DFT results

According to r²SCAN+D4+SOC, Mg3HgS2SeTe [Cm] has an energy of mixing from Hg4S2SeTe and Mg4S2SeTe in the Cm structure of 34.75 meV/atom.